Calculated properties

When Fe₈Ir in I4/mmm, #139 is calculated with r²SCAN, the ratio of the second-greatest to the greatest of the three principal plasma energies is 0.92, the share of sunlight that a flat surface absorbs is 39 %, the transmittance of daylight through a film 10 nm thick is 23 %, the plasmonic quality −ε1/ε2 at 633 nm is 0.09, the reflectance at 633 nm is 56 % and the contrast of the reflectance between polarisations at 633 nm is 3 points.

We ran r²SCAN+rVV10 on CNb₃Si in Cmcm, #63 and found that its ratio of the second-greatest to the greatest of the three principal plasma energies is 0.68, its share of sunlight that a flat surface absorbs is 42 %, its transmittance of daylight through a film 10 nm thick is 21 %, its plasmonic quality −ε1/ε2 at 633 nm is 0.00, its reflectance at 633 nm is 55 % and its contrast of the reflectance between polarisations at 633 nm is 4 points.

When In₃Se₂ in R3̄m, #166 is calculated with r²SCAN+rVV10, the ratio of the second-greatest to the greatest of the three principal plasma energies is 1, the share of sunlight that a flat surface absorbs is 51 %, the transmittance of daylight through a film 10 nm thick is 20 %, the plasmonic quality −ε1/ε2 at 633 nm is 0.00, the reflectance at 633 nm is 43 % and the contrast of the reflectance between polarisations at 633 nm is 6 points.

We ran r²SCAN+rVV10 on Hf₃NZn in Cmcm, #63 and found that its ratio of the second-greatest to the greatest of the three principal plasma energies is 0.55, its share of sunlight that a flat surface absorbs is 49 %, its transmittance of daylight through a film 10 nm thick is 26 %, its plasmonic quality −ε1/ε2 at 633 nm is 0.00, its reflectance at 633 nm is 49 % and its contrast of the reflectance between polarisations at 633 nm is 2 points.

When C₄Sc₅Ta in C2/m, #12 is calculated with r²SCAN, the ratio of the second-greatest to the greatest of the three principal plasma energies is 0.90, the share of sunlight that a flat surface absorbs is 53 %, the transmittance of daylight through a film 10 nm thick is 38 %, the plasmonic quality −ε1/ε2 at 633 nm is 0.08, the reflectance at 633 nm is 50 % and the contrast of the reflectance between polarisations at 633 nm is 6 points.

We ran r²SCAN+rVV10 on Bi₂Pu in Cmcm, #63 and found that its ratio of the second-greatest to the greatest of the three principal plasma energies is 0.88, its share of sunlight that a flat surface absorbs is 39 %, its transmittance of daylight through a film 10 nm thick is 27 %, its plasmonic quality −ε1/ε2 at 1550 nm is 0.52, its reflectance at 1550 nm is 74 % and its contrast of the reflectance between polarisations at 1550 nm is 21 points.

We ran r²SCAN on Al₃Er₅Ge₄Ni₃ in Pmmn, #59 and found that its ratio of the second-greatest to the greatest of the three principal plasma energies is 0.70, its share of sunlight that a flat surface absorbs is 48 %, its transmittance of daylight through a film 10 nm thick is 24 %, its plasmonic quality −ε1/ε2 at 633 nm is 0.00, its reflectance at 633 nm is 53 % and its contrast of the reflectance between polarisations at 633 nm is 4 points.

When CGa₂Ti₆ in P3̄m1, #164 is calculated with r²SCAN, the ratio of the second-greatest to the greatest of the three principal plasma energies is 0.70, the share of sunlight that a flat surface absorbs is 46 %, the transmittance of daylight through a film 10 nm thick is 28 %, the plasmonic quality −ε1/ε2 at 633 nm is 0.00, the reflectance at 633 nm is 52 % and the contrast of the reflectance between polarisations at 633 nm is 7 points.

We ran r²SCAN on HfPd₆Sc in P6₃/mmc, #194 and found that its ratio of the second-greatest to the greatest of the three principal plasma energies is 0.86, its share of sunlight that a flat surface absorbs is 48 %, its transmittance of daylight through a film 200 nm thick is 0.00 %, its plasmonic quality −ε1/ε2 at 555 nm is 0.00, its reflectance at 555 nm is 55 % and its contrast of the reflectance between polarisations at 555 nm is 1 points.

We ran r²SCAN on Co₆Fe in C2/m, #12 and found that its ratio of the second-greatest to the greatest of the three principal plasma energies is 0.99, its share of sunlight that a flat surface absorbs is 30 %, its transmittance of daylight through a film 10 nm thick is 29 %, its plasmonic quality −ε1/ε2 at 633 nm is 0.17, its reflectance at 633 nm is 48 % and its contrast of the reflectance between polarisations at 633 nm is 2 points.

We ran r²SCAN on AlAuY₂ in Fm3̄m, #225 and found that its ratio of the second-greatest to the greatest of the three principal plasma energies is 1, its share of sunlight that a flat surface absorbs is 47 %, its transmittance of daylight through a film 200 nm thick is 0.00 %, its plasmonic quality −ε1/ε2 at 555 nm is 0.00, its reflectance at 555 nm is 46 % and its contrast of the reflectance between polarisations at 555 nm is 0 points.

When N₄Ti₃W in Pm3̄m, #221 is calculated with r²SCAN, the ratio of the second-greatest to the greatest of the three principal plasma energies is 1, the share of sunlight that a flat surface absorbs is 16 %, the transmittance of daylight through a film 10 nm thick is 52 %, the plasmonic quality −ε1/ε2 at 633 nm is 4.12, the reflectance at 633 nm is 90 % and the contrast of the reflectance between polarisations at 633 nm is 0 points.

When Al₃CTi₅ in P6₃/mcm, #193 is calculated with r²SCAN, the ratio of the second-greatest to the greatest of the three principal plasma energies is 0.55, the share of sunlight that a flat surface absorbs is 44 %, the transmittance of daylight through a film 10 nm thick is 26 %, the plasmonic quality −ε1/ε2 at 633 nm is 0.04, the reflectance at 633 nm is 53 % and the contrast of the reflectance between polarisations at 633 nm is 8 points.

When CaO₆Sb₃ in R3̄, #148 is calculated with r²SCAN (remark: only rough, in a semimetal), the ratio of the second-greatest to the greatest of the three principal plasma energies is 0.98.

We ran r²SCAN on LaGa2 in P6/mmm and found that its ratio of the second-greatest to the greatest of the three principal plasma energies is 1, its share of sunlight that a flat surface absorbs is 51 %, its transmittance of daylight through a film 200 nm thick is 0.00 %, its plasmonic quality −ε1/ε2 at 555 nm is 0.00, its reflectance at 555 nm is 43 % and its contrast of the reflectance between polarisations at 555 nm is 7 points.

When GeLaSi in Imma, #74 is calculated with r²SCAN, the ratio of the second-greatest to the greatest of the three principal plasma energies is 0.97, the share of sunlight that a flat surface absorbs is 39 %, the transmittance of daylight through a film 10 nm thick is 29 %, the plasmonic quality −ε1/ε2 at 800 nm is 0.44, the reflectance at 800 nm is 66 % and the contrast of the reflectance between polarisations at 800 nm is 11 points.

We ran r²SCAN on Cr3AlC2 in P63/mmc and found that its ratio of the second-greatest to the greatest of the three principal plasma energies is 1, its share of sunlight that a flat surface absorbs is 47 %, its transmittance of daylight through a film 10 nm thick is 30 %, its plasmonic quality −ε1/ε2 at 633 nm is 0.00, its reflectance at 633 nm is 47 % and its contrast of the reflectance between polarisations at 633 nm is 0 points.

When C₃CoS₆Ta₆ in C2/m, #12 is calculated with r²SCAN, the ratio of the second-greatest to the greatest of the three principal plasma energies is 0.98, the share of sunlight that a flat surface absorbs is 52 %, the transmittance of daylight through a film 200 nm thick is 0.00 %, the plasmonic quality −ε1/ε2 at 555 nm is 0.00, the reflectance at 555 nm is 34 % and the contrast of the reflectance between polarisations at 555 nm is 19 points.

When BiNbTi₂ in P4/mmm, #123 is calculated with r²SCAN+rVV10, the ratio of the second-greatest to the greatest of the three principal plasma energies is 0.76, the share of sunlight that a flat surface absorbs is 43 %, the transmittance of daylight through a film 10 nm thick is 18 %, the plasmonic quality −ε1/ε2 at 633 nm is 0.00, the reflectance at 633 nm is 53 % and the contrast of the reflectance between polarisations at 633 nm is 6 points.

We ran r²SCAN on Pt3Te2 in Cmcm and found that its ratio of the second-greatest to the greatest of the three principal plasma energies is 0.95, its share of sunlight that a flat surface absorbs is 37 %, its transmittance of daylight through a film 10 nm thick is 24 %, its plasmonic quality −ε1/ε2 at 633 nm is 0.37, its reflectance at 633 nm is 63 % and its contrast of the reflectance between polarisations at 633 nm is 10 points.

When InNZr₂ MAX phase is calculated with r²SCAN, the ratio of the second-greatest to the greatest of the three principal plasma energies is 1, the share of sunlight that a flat surface absorbs is 45 %, the transmittance of daylight through a film 10 nm thick is 19 %, the plasmonic quality −ε1/ε2 at 633 nm is 0.00, the reflectance at 633 nm is 53 % and the contrast of the reflectance between polarisations at 633 nm is 4 points.

We ran r²SCAN on GaNi₂Tm₆ in Immm, #71 and found that its ratio of the second-greatest to the greatest of the three principal plasma energies is 0.81, its share of sunlight that a flat surface absorbs is 42 %, its transmittance of daylight through a film 10 nm thick is 26 %, its plasmonic quality −ε1/ε2 at 633 nm is 0.16, its reflectance at 633 nm is 57 % and its contrast of the reflectance between polarisations at 633 nm is 9 points.

We ran r²SCAN on ZrNbSb in Pnma and found that its ratio of the second-greatest to the greatest of the three principal plasma energies is 0.96, its share of sunlight that a flat surface absorbs is 45 %, its transmittance of daylight through a film 200 nm thick is 0.00 %, its plasmonic quality −ε1/ε2 at 555 nm is 0.00, its reflectance at 555 nm is 52 % and its contrast of the reflectance between polarisations at 555 nm is 2 points.

We ran r²SCAN on Ca2LaCu6 in P6/mmm and found that its ratio of the second-greatest to the greatest of the three principal plasma energies is 1, its share of sunlight that a flat surface absorbs is 34 %, its transmittance of daylight through a film 200 nm thick is 0.00 %, its plasmonic quality −ε1/ε2 at 555 nm is 0.52, its reflectance at 555 nm is 54 % and its contrast of the reflectance between polarisations at 555 nm is 4 points.

When InRhSc₄ in F4̄3m, #216 is calculated with r²SCAN, the ratio of the second-greatest to the greatest of the three principal plasma energies is 1, the share of sunlight that a flat surface absorbs is 44 %, the transmittance of daylight through a film 10 nm thick is 24 %, the plasmonic quality −ε1/ε2 at 633 nm is 0.00, the reflectance at 633 nm is 53 % and the contrast of the reflectance between polarisations at 633 nm is 0 points.

We ran r²SCAN on C14 Laves phase ScTc₂ in P6₃/mmc, #194 and found that its ratio of the second-greatest to the greatest of the three principal plasma energies is 0.96, its share of sunlight that a flat surface absorbs is 33 %, its transmittance of daylight through a film 200 nm thick is 0.00 %, its plasmonic quality −ε1/ε2 at 555 nm is 0.38, its reflectance at 555 nm is 65 % and its contrast of the reflectance between polarisations at 555 nm is 5 points.

When As₃Ni₄Rb in P4/mmm, #123 is calculated with r²SCAN+rVV10, the ratio of the second-greatest to the greatest of the three principal plasma energies is 1, the share of sunlight that a flat surface absorbs is 45 %, the transmittance of daylight through a film 10 nm thick is 39 %, the plasmonic quality −ε1/ε2 at 633 nm is 0.50, the reflectance at 633 nm is 61 % and the contrast of the reflectance between polarisations at 633 nm is 13 points.

When ZrTi3N in Cmcm is calculated with r²SCAN, the ratio of the second-greatest to the greatest of the three principal plasma energies is 0.68, the share of sunlight that a flat surface absorbs is 42 %, the transmittance of daylight through a film 10 nm thick is 20 %, the plasmonic quality −ε1/ε2 at 633 nm is 0.00, the reflectance at 633 nm is 58 % and the contrast of the reflectance between polarisations at 633 nm is 10 points.

When Sc2O in I41/amd is calculated with r²SCAN, the ratio of the second-greatest to the greatest of the three principal plasma energies is 0.75, the share of sunlight that a flat surface absorbs is 52 %, the transmittance of daylight through a film 10 nm thick is 33 %, the plasmonic quality −ε1/ε2 at 633 nm is 0.00, the reflectance at 633 nm is 46 % and the contrast of the reflectance between polarisations at 633 nm is 1 points.

We ran r²SCAN+rVV10 on AlN₄Zr₆ in Cmcm, #63 and found that its ratio of the second-greatest to the greatest of the three principal plasma energies is 0.66, its share of sunlight that a flat surface absorbs is 43 %, its transmittance of daylight through a film 10 nm thick is 30 %, its plasmonic quality −ε1/ε2 at 633 nm is 0.25, its reflectance at 633 nm is 56 % and its contrast of the reflectance between polarisations at 633 nm is 2 points.

We ran r²SCAN+D4 on Pt₃Se₄ in R3̄m, #166 and found that its ratio of the second-greatest to the greatest of the three principal plasma energies is 1, its share of sunlight that a flat surface absorbs is 42 % and its contrast of the reflectance between polarisations at 1064 nm is 7 points.

When Dy₄Tl₅ in P6₃/mcm, #193 is calculated with r²SCAN, the ratio of the second-greatest to the greatest of the three principal plasma energies is 0.71, the share of sunlight that a flat surface absorbs is 35 %, the plasmonic quality −ε1/ε2 at 1550 nm is 0.37, the reflectance at 1550 nm is 75 % and the contrast of the reflectance between polarisations at 1550 nm is 1 points.